DFT results

When Cs15NaPd8I16Cl32 [C2] is calculated with HSEsol, the net spin moment is 0.00 Bohr magnetons per atom.